{"formula": "h-BN", "sg": "P63/mmc", "case": "O on N's site next to Si on B's site, at the measured lattice, charge -1, spin 1/2, about C1 symmetry, nucleus: B with 3 N at 1.42 to 1.46 Å, 2.58 Å from the atom with the most spin", "xc": "DFT-HSE06", "remark": "this charge is never the stable one; in a test radical the isotropic part was over 25% off the all-electron value", "boron-11 hyperfine tensor eigenvalue closest to zero [MHz]": 5.97, "boron-11 HFC principal value (second largest in magnitude) [MHz]": 7.01, "boron-11 HFC principal value (largest in magnitude) [MHz]": 8.61, "part of the ¹¹B hyperfine constant a_iso due to core-electron spin polarization [MHz]": -0.16}